Task: estimate the PBEsol on HSE06 geometries result for Pt on Si's site in 3C-SiC in F-43m (3C polytype, charge -1, spin 3/2, about Td symmetry, nucleus: C with 4 Si at 1.88 to 1.89 Å, 3.62 Å from the atom with the most spin, mean of 12 alike).
Answer: isotropic ¹³C hyperfine coupling a 2.00 MHz, axial ¹³C hyperfine coupling b (A∥ = a + 2b) 0.10 MHz and net spin on the atom (in its Voronoi cell) 0.009 electrons

Q: What does hybrid DFT (HSE06) give for Ag on C's site in C in Fd-3m (charge +1, spin 1, about C3v symmetry, nucleus: C with 4 C at 1.53 to 1.55 Å, 2.29 Å from the atom with the most spin, mean of 3 alike)?
A: The isotropic ¹³C hyperfine coupling a is 12.4 MHz, the axial ¹³C hyperfine coupling b (A∥ = a + 2b) is 1.87 MHz, the net spin on the atom (in its Voronoi cell) is 0.028 electrons, the net s spin on the atom (in its PAW sphere) is 0.004 electrons and the net p spin on the atom (in its PAW sphere) is 0.017 electrons.